Formula; System; Method; Remark; Vertical level above valence band of 4H-SiC (charge -2 to -1) [eV]; Relaxation energy after the vertical transition (charge -2 to -1) [eV]; Mass-weighted displacement ΔQ between the charge states (-1/-2) [amu^½ Å]
interstitial C near the interface of SiO2 on the polar faces of 4H-SiC (model 3); 5.0 Å into the amorphous SiO2 from interface 2, the C face, (000-1), of 4H-SiC against SiO2, bonded to 1 O + 1 Si at charge +2, bonded to 1 O + 2 Si at charge -2; HSE; "one site in one model; one charge is only metastable; includes a wider rearrangement of the stack; the defect moves or rebonds away from this site; this method missed its lab check; includes rebonding"; 2.80; 1.73; 7.7